Calculated properties

When cubic Mo6IrAu (space group Pm-3) is calculated with PBE, the unit-cell edge length a is 5.024 Å.

When HfN (space group I4/mmm) (under -1% of biaxial strain in the (001) plane) is calculated with PBEsol, the unit-cell edge length a is 3.143 Å and the unit-cell edge length c is 4.505 Å.